gaseous W(CO)5(NH3)⁻ (doublet, in loosely held pieces, anion of: amminepentacarbonyltungsten) was studied in ωB97X-D3(BJ), where its W-C distance (min.) equals 1.948 Å and its tungsten–nitrogen distance equals 3.500 Å.
Within ωB97X-D3(BJ), gaseous W(CO)5(thf) (name: pentacarbonyl(tetrahydrofuran)tungsten) is found to have a shortest center-to-ligand W-C distance of 1.973 Å, a maximum W–C distance (central atom to ligand) of 2.057 Å, a r(W-O) (center to ligand) of 2.276 Å, a narrowest C–W–C angle of 88 deg, a largest ∠C–W–C of 178 deg and a minimum bond angle θ(C–W–O) of 91 deg.